DFT results

## Ba3CaSn2Sb4 (C2)
DFT (PBEsol) results
E_form: -0.79 eV atom⁻¹

## ordered Ga0.5Al0.5Cl2 (P2_1/c, No. 14)
hybrid DFT (HSE06) results
remark: doubtful: it includes the strain energy of another functional's geometry
E_form: -1.39 eV atom⁻¹

## Ru3Sr2O8 (C2/m, No. 12)
MACE-MPA-0 (machine-learned potential) results
E_form: -1.74 eV atom⁻¹

## ordered Ba0.25Ca0.75MgBi2 (I4mm, No. 107)
DFT (r2SCAN) results
E_form: -0.67 eV atom⁻¹

## CuBaGe3 (I4mm, No. 107)
PET-OMat-S (machine-learned potential) results
E_form: -0.35 eV atom⁻¹

## ReNb3Se8 (Cm, No. 8), two-dimensional crystal, 1 layer thick
r²SCAN+D3(BJ) results
E_form: -0.79 eV atom⁻¹

## Pt2HfMgSr (I-4m2, No. 119)
DFT (r2SCAN) results
E_form: -0.89 eV atom⁻¹

## ordered Sr0.5Ca1.5Si0.25Ge0.75 (Pm, No. 6)
hybrid DFT (HSE06) results
E_form: -0.60 eV atom⁻¹